DFT results

[SevenNet-0+D3(BJ) (machine-learned potential)] ordered In0.875Ga0.125Se0.75S0.25 (space group No. 156), Cd(In) (site 2 of 7), 1 of 21 replaced: substitution energy = 0.53 eV
[BEEF-vdW] magnesium heptaboride (space group No. 74), Ga(B) (site 5 of 5), 1 of 56 replaced (remark: doubtful: it includes the strain energy of another functional's geometry): substitution energy = 3.16 eV
[SCAN+rVV10] Al2NP (space group No. 115), C(N), 1 of 8 replaced (remark: doubtful: it includes the strain energy of another functional's geometry): substitution energy = 3.07 eV
[HSE06 hybrid DFT] AgCa2O6Ru (space group No. 146), Sr(Ca) (site 1 of 2), 1 of 14 replaced: substitution energy = 0.28 eV
[DFT-LDA] AsGa7P6 (space group No. 8), Te(P) (site 4 of 6), 1 of 12 replaced (remark: doubtful: it includes the strain energy of another functional's geometry): substitution energy = 1.43 eV
[HSE06 hybrid DFT] ordered Sc0.25In0.25Al0.5N (space group No. 156), C(N) (site 1 of 8), 1 of 32 replaced (remark: doubtful: it includes the strain energy of another functional's geometry): substitution energy = 4.04 eV
[r2SCAN+SOC] Ag2BaS3SeSn (space group No. 1), Cl(Se), 1 of 4 replaced (remark: doubtful: it includes the strain energy of another functional's geometry): substitution energy = 0.23 eV
[r2SCAN meta-GGA] AlIn2N6Sc3 (space group No. 10), Pb(In), 1 of 4 replaced: substitution energy = 2.65 eV
[DFT (PBEsol)] BiCGeSc4 (space group No. 11), Au(Bi), 1 of 4 replaced: substitution energy = 0.22 eV
[rev-vdW-DF2] TaMo3S4Te4 (space group Pm), Sb substituting for Te (site 3 of 4), 1 in 8 (remark: doubtful: it includes the strain energy of another functional's geometry): substitution energy = 0.95 eV
[DFT-LDA] CCrNNb (space group No. 123), P(N), 1 of 8 replaced (remark: doubtful: it includes the strain energy of another functional's geometry): substitution energy = 2.86 eV
[r2SCAN meta-GGA] In4P2AsSb (space group Cm), S substituting for As (site 2 of 2), 1 in 4: substitution energy = 0.03 eV
[r2SCAN meta-GGA] AgAuCs2Te2 (space group No. 187), Sr(Cs), 1 of 8 replaced: substitution energy = 0.27 eV
[optPBE-vdW] ordered Si0.5Ge0.25Sn0.25 (space group No. 25), Sb(Sn) (next to 2 Ge and 2 Sn), 1 of 8 replaced (remark: doubtful: it includes the strain energy of another functional's geometry): substitution energy = 0.47 eV
[DFT (PBEsol)] calcium chloride (space group No. 136), Na(Ca), 1 of 8 replaced: substitution energy = 4.83 eV
[SCAN+rVV10] D022 NbAl3 (space group I4/mmm), Pt substituting for Nb, 1 in 9 (remark: doubtful: it includes the strain energy of another functional's geometry): substitution energy = 0.08 eV